We ran rSCAN on the (111) surface of cubic SrF2 (Fm-3m) (6.8 Å film) and found that its theoretical minimum direct energy gap is 7.133 eV.
We ran GLLB-SC on a 2D sheet of W2MoS3Se3 and found that its theoretical energy band gap is 2.18 eV.
When the (100) surface plane of Co2NiSi6 (Immm, No. 71) (3.8-Å-thick slab) is calculated with PBE, the average DOS within approximately ±0.2 eV of the Fermi level is 0.532 states/eV per atom.
We ran r2SCAN+D3(BJ) on the (11-20) surface of CdHgSTe (P3m1) (4.4 Å film) and found that its ionisation energy is 5.77 eV.